Simulation summary

With r2SCAN+rVV10, we obtain for AcCe₂Cs₃Se₆ (space group C2/m, No. 12) a magnetic moment of 0.00 μB per atom.
Calculations on Tl3PrDy2Te6 (space group C2/m) with r2SCAN+rVV10 (remark: 4f levels left out) yield an energy above hull (E_hull) of 3 meV per atom, a density ρ of 7.35 g/cm^3 and an energy of formation including the spin-orbit interaction of -1.201 eV/atom.